DFT results

Formula & System & Method & Shortest Co-Ir distance [Å] & Bader charge of the Co solute [e] & Expansion normal to the boundary, relative to the clean one [Å] \\
\hline
fcc Ir Σ5(001) twist GB with Co solute & on Ir sites, solute coverage 2.71 atoms/nm² & DFT-r2SCAN & 2.65 & 0.57 & -0.06 \\